| crystal | symmetry | case | theory | result |
|---|---|---|---|---|
| AuPbSeF | P4/nmm, no. 129 | - | DFT (PBEsol) | elastic modulus C13 60.65 GPa; elastic modulus C33 77.04 GPa; elastic modulus C44 26.44 GPa; ν_VRH 0.349; aggregate compressional wave velocity VP 3.156 km/s; shear sound speed (polycrystalline) 1.520 km/s |
| ordered Mg0.5Hg0.5S | Cm, no. 8 | +1% (001) biaxial strain | HSE06 hybrid DFT | cell parameter a 13.73 Å; lattice constant b 4.156 Å; lattice parameter c 6.976 Å; calculated density 4.914 g cm⁻³; mean NN distance 2.484 Å; shortest Hg–neighbor distance in the first coordination shell 2.567 Å |
| LiAgCu4Ga2S8 | Amm2, no. 38 | - | r2SCAN meta-GGA | cell volume per atom 18.9 A^3/atom |
| RuO4 (ruthenium tetroxide) | C2/c, no. 15 | biaxially strained by +2% in the (001) plane, cell otherwise fixed | rev-vdW-DF2 | calculated smallest valence-to-conduction band gap at the same k-point 2.422 eV |
| TlNiInF6 | P312 | - | r2SCAN meta-GGA | elastic modulus C44 13.89 GPa; maximum spin magnetic moment on a single atom 1.756 μB; ν_VRH 0.349; aggregate compressional wave velocity VP 3.320 km/s; shear sound speed (polycrystalline) 1.600 km/s; Debye characteristic temperature from elastic data 207.5 K |
| V3PO7 | R3m, no. 160 | uud state | r2SCAN meta-GGA | magnetic moment per atom 0.18 μB per atom |
| BaPbTi2O6 | Amm2, no. 38 | pressure: 20 GPa | DFT (PBEsol) | longest Ti–neighbour distance in the first coordination sphere 1.933 Å; ΔV/V -10.04 % |
| Mg3Cd2HgSe6 | P3m1, no. 156 | pressure: 4 GPa | SCAN | hole conductivity effective mass (directional harmonic mean) 0.360 m0 |